First-principles data

Q: What does PET-OMat-S (machine-learned potential) give for ordered Ga₀.₆Al₀.₄P₀.₆Sb₀.₄ (R3m, No. 160)?
A: The formation energy is -0.27 eV/atom.

Task: estimate the DFT-PBEsol result for BiMgCs (P4/nmm, No. 129).
Answer: formation energy -0.52 eV/atom

Q: What does rev-vdW-DF2 give for a sheet of Zr3Se4Te2?
A: The formation energy is -1.18 eV/atom.

Q: What does DFT (LDA) give for InScYN₃ (P3m1, No. 156)?
A: The formation energy is -1.44 eV/atom.

Task: estimate the DFT-r2SCAN result for NbZr₄O₁₀ (Immm, No. 71).
Answer: formation energy -3.45 eV/atom

Q: What does PET-OMat-S (machine-learned potential) give for AlB₃N₄ (P-6m2, No. 187) (remark: doubtful: it includes the strain energy of another functional's geometry)?
A: The formation energy is -0.62 eV/atom.

Task: estimate the DFT-PBE result for cubic NiRbF₃ (Pm-3m, No. 221).
Answer: formation energy -2.15 eV/atom

Q: What does PET-MAD-S 1.6 (machine-learned potential) give for Ga₂InB₃As₂P₄ (P1, No. 1)?
A: The formation energy is -0.08 eV/atom.

Task: estimate the PET-OMAD-S (machine-learned potential) result for Ge₆S₅Se (P-3m1, No. 164).
Answer: formation energy -0.27 eV/atom

Q: What does PET-OMat-S (machine-learned potential) give for ordered Hg₀.₅Zn₀.₅S₀.₅Te₀.₅ (P3m1, No. 156)?
A: The formation energy is -0.32 eV/atom.

Q: What does DFT-PBEsol give for Sr2HfZrO6 (P4/mmm)?
A: The formation energy is -3.42 eV/atom.

Q: What does MACE-MPA-0 (machine-learned potential) give for Bi₃Sr₂K₅ (I4/mmm, No. 139)?
A: The formation energy is -0.53 eV/atom.

Q: What does r2SCAN+D3(BJ) give for ScOBiS₂ (P4/nmm, No. 129)?
A: The formation energy is -1.82 eV/atom.

Q: What does DFT (LDA) give for Sn₄NiCo (R-3m, No. 166)?
A: The formation energy is -0.22 eV/atom.

Q: What does DFT-r2SCAN give for Hf₂CH (R-3m, No. 166) (remark: doubtful: it includes the strain energy of another functional's geometry)?
A: The formation energy is -0.77 eV/atom.

Q: What does DFT-PBEsol give for TaTiO₄ (I4₁md, No. 109) (remark: doubtful: it includes the strain energy of another functional's geometry)?
A: The formation energy is -2.91 eV/atom.

Q: What does DFT (LDA) give for NiPtLaSi₂ (I4mm, No. 107)?
A: The formation energy is -0.90 eV/atom.

Q: What does LAK give for ZrHfPb₃O₇ (I4mm, No. 107) (remark: doubtful: it includes the strain energy of another functional's geometry)?
A: The formation energy is -2.58 eV/atom.

Q: What does DFT-PBEsol give for InBN₂ (R3m, No. 160) (remark: doubtful: it includes the strain energy of another functional's geometry)?
A: The formation energy is 0.02 eV/atom.

Q: What does DFT-r2SCAN give for Ta3BiN4O4 (Cm)?
A: The formation energy is -1.51 eV/atom.

Task: estimate the DFT-PBEsol result for Cd4Zn4Te7Se (P3m1).
Answer: formation energy -0.39 eV/atom

Q: What does revPBE give for ZrTaGe2 (R-3m)?
A: The formation energy is -0.30 eV/atom.

Task: estimate the DFT (LDA) result for SbVSe₄ (P-6m2, No. 187) (remark: doubtful: it includes the strain energy of another functional's geometry).
Answer: formation energy -0.26 eV/atom

Q: What does r2SCAN+rVV10 give for 1T-IrTe₂ (remark: doubtful: it includes the strain energy of another functional's geometry)?
A: The formation energy is -0.32 eV/atom.

Task: estimate the DFT-PBE result for TaGeSi (Pmc2₁, No. 26) (remark: doubtful: it includes the strain energy of another functional's geometry).
Answer: formation energy -0.24 eV/atom

Q: What does PET-OMAD-S+D3(BJ) (machine-learned potential) give for ordered WS₁.₅Se₀.₅ (Pmm2, No. 25)?
A: The formation energy is -0.91 eV/atom.

Task: estimate the DFT-PBE result for GaIn₂BiSe₆ (R3, No. 146).
Answer: formation energy -0.40 eV/atom

Q: What does PET-OMat-S (machine-learned potential) give for PdFe (P-3m1)?
A: The formation energy is 0.02 eV/atom.

Q: What does DFT-PBEsol give for Zr₂HfCN₂ (I4mm, No. 107) (remark: doubtful: it includes the strain energy of another functional's geometry)?
A: The formation energy is -1.66 eV/atom.

Q: What does SevenNet-l3i5 (machine-learned potential) give for KSn2AsBr2 (P-6m2)?
A: The formation energy is -0.78 eV/atom.

Q: What does DFT-r2SCAN give for Nd₄PbSrO₈ (Amm2, No. 38) (remark: doubtful: it includes the strain energy of another functional's geometry)?
A: The formation energy is -3.16 eV/atom.

Task: estimate the DFT-PBEsol result for ordered Ba₀.₅Ca₀.₅TiO₃ (Pmm2, No. 25).
Answer: formation energy -3.21 eV/atom